Formula, Symmetry, Functional, Remark, Result, expt.
Cd2Mg3ZnS6, Pm, DFT (PBEsol), -, ρ 3.386 g cm⁻³; ⟨dNN⟩ 2.419 Å; lattice parameter a 6.961 Å; lattice constant b 4.010 Å; lattice parameter c 10.03 Å; lattice angle β of the conventional cell 103.4 degrees, -
monoclinic Ir7NiSnGe3, "Cm, no. 8", r2SCAN meta-GGA, -, ρ 16.50 g cm⁻³; ⟨dNN⟩ 2.524 Å; lattice parameter a 12.35 Å; lattice constant b 3.863 Å; lattice parameter c 8.584 Å; lattice angle β of the conventional cell 121.1 degrees, -
Fe6SiGe, P4/mmm, DFT (PBEsol), -, ρ 8.316 g cm⁻³; ⟨dNN⟩ 2.409 Å; mean Ge–neighbor distance (8 nearest neighbors) 2.435 Å; mean Si–neighbor distance (8 nearest neighbors) 2.400 Å, -
Ca5MgTe4S2, C2/m, r2SCAN meta-GGA, -, ρ 3.867 g cm⁻³; ⟨dNN⟩ 2.914 Å; lattice parameter a 7.541 Å; lattice constant b 12.94 Å; lattice parameter c 7.546 Å; lattice angle β of the conventional cell 111.3 degrees, -
tetragonal Nb3ZnMgIn, "I4/mmm, no. 139", r2SCAN meta-GGA, -, ρ 7.479 g cm⁻³; ⟨dNN⟩ 2.830 Å; lattice parameter a 4.047 Å; lattice parameter c 26.21 Å; mean In–neighbor distance (12 nearest neighbors) 3.000 Å; mean Mg–neighbor distance (12 nearest neighbors) 3.000 Å, -
rhombohedral Ba2SrLa4O9, "R3, no. 146", HSE06 hybrid DFT, -, ρ 5.747 g cm⁻³; ⟨dNN⟩ 2.380 Å; lattice parameter a 6.289 Å; lattice parameter c 26.87 Å; mean Ba–neighbor distance (3 nearest neighbors) 2.609 Å; mean Sr–neighbor distance (3 nearest neighbors) 2.525 Å, -
tetragonal Ta5VCr2, "I4/mmm, no. 139", DFT (PBEsol), -, ρ 14.21 g cm⁻³; ⟨dNN⟩ 2.694 Å; lattice parameter a 4.413 Å; lattice parameter c 12.72 Å; mean V–neighbor distance (8 nearest neighbors) 2.771 Å; mean Ta–neighbor distance (8 nearest neighbors) 2.730 Å, -
tetragonal ZnIn2S4, "P-42m, no. 111", DFT (PBEsol), -, ρ 4.295 g cm⁻³; ⟨dNN⟩ 2.376 Å; lattice parameter a 5.525 Å; lattice parameter c 5.360 Å; mean S–neighbor distance (3 nearest neighbors) 2.428 Å, "ZnIn2S4 ((III)a layered polytype, R3m): density = 4.42 g/cm³"
V2MoFe, Pmma, r2SCAN meta-GGA, doubtful, ρ 7.829 g cm⁻³; ⟨dNN⟩ 2.551 Å; lattice parameter a 4.227 Å; lattice constant b 3.030 Å; lattice parameter c 8.402 Å; mean Fe–neighbor distance (14 nearest neighbors) 2.747 Å, -
monoclinic K2AlGaSe4, "C2, no. 5", DFT (PBEsol), -, ρ 3.496 g cm⁻³; ⟨dNN⟩ 2.638 Å; lattice parameter a 8.180 Å; lattice constant b 10.71 Å; lattice parameter c 6.176 Å; lattice angle β of the conventional cell 120.5 degrees, -
InGa3Al2AsSb5, P1, HSE06 hybrid DFT, -, ρ 5.085 g cm⁻³; ⟨dNN⟩ 2.602 Å; lattice parameter a 6.135 Å; lattice constant b 7.513 Å; lattice parameter c 8.687 Å; mean Ga–neighbor distance (4 nearest neighbors) 2.640 Å, -
Cd3Pb2Sn3S8, Pmm2, r2SCAN meta-GGA, -, ρ 5.988 g cm⁻³; ⟨dNN⟩ 2.772 Å; lattice parameter a 4.045 Å; lattice constant b 11.50 Å; lattice parameter c 8.134 Å; mean Pb–neighbor distance (6 nearest neighbors) 2.903 Å, -